First-principles data

Compound  Symmetry  System  Theory  Remark  Result
*CH2C(CH)NCH → *CHC(CH)NCH + *H on CoSi2(111) (Si-terminated)  -  -  rev-vdW-DF2  -  C-H distance in the transition state (breaking bond) 1.68 Å; magnitude of the transition state's imaginary frequency (rigid slab) 789 cm-1; net Bader charge on the adsorbate in the transition state -2.08 e; zero-point correction to the forward barrier -0.18 eV
monoclinic HfO2  #14  H(i)–N(i), total magnetic moment 1 μB for q = +1 and 0 μB for q = 0, metastable configuration at q = 0  r2SCAN  one charge is never the lowest (negative U); the host also self-traps holes; from an extrapolated curve; such barriers missed their lab check, and real ones can be far lower  classical capture barrier from the configuration-coordinate curves (hole capture at charge 0) 0.01 eV
the reaction Ru(Me-amd)* + H* → Ru* + HMe-amd* on Ru(10-11)  -  HMe-amd: N,N'-dimethylacetamidine, Me-amd: N,N'-dimethylacetamidinate  r2SCAN+rVV10//rev-vdW-DF2  the same calculation in rev-vdW-DF2 missed its lab check; the saddle is only one stage's, and another may be higher; DFT didn't follow the whole path  activation barrier from the separately adsorbed reactants 1.75 eV
Si0.5Ge0.5(100), with OH on each dimer's Si and H on its Ge, on alternate sides of the row, after replacing 0.8 OH per nm² by Cl  -  reaction OH(surface) + 1/2 Cl2(g) → Cl(surface) + 1/2 O2(g) + 1/2 H2(g), 1.23 nm² cell  rev-vdW-DF2//r2SCAN+rVV10  r2SCAN+rVV10 missed its lab check on metals; one random arrangement of the alloy  mean reaction energy (from zero up to this coverage) 1.27 eV
β-Si3N4  -  B(Si)–P(Si), charge +1, spin 1/2, about C1 symmetry, nucleus: N with 3 Si at 1.74 Å, 2.83 Å from the atom with the most spin  r2SCAN on HSE06 geometries  -  quadrupole coupling eQVzz/h of ¹⁴N -1.40 MHz; net spin on the atom (in its Voronoi cell) 0.095 electrons
isolated Pt adatom on Rh(100)  -  -  transition-state theory on r2SCAN+rVV10  this method missed its lab check on barriers; the program warned about an electronic state; the prefactor is assumed, and may be tenfold off  rate per path of exchange with a surface atom (25 °C) 3.3e-07 s⁻¹; rate per path of exchange with a surface atom (100 °C) 0.0020 s⁻¹; rate per path of exchange with a surface atom (250 °C) 40 s⁻¹; rate per path of exchange with a surface atom (400 °C) 9800 s⁻¹
single In atom on free-standing graphene with a C monovacancy whose 3 edge atoms are substituted by N  -  where the atom settles on the sheet  r2SCAN+rVV10  this method missed its lab check  distance from the sheet's mid-plane 1.90 Å
AlHI2 adsorbed on the Al/Rh-terminated RhAl(110) surface  -  -  RPBE//rev-vdW-DF2  the same calculation in rev-vdW-DF2 missed its lab check; a bond is so stretched that an adsorbate may be little more than its pieces; some starts fell apart, so it may be short-lived  adsorption energy (negative if bound) -1.83 eV; formation energy (against Al(s), HI(g) and H2(g)) -3.28 eV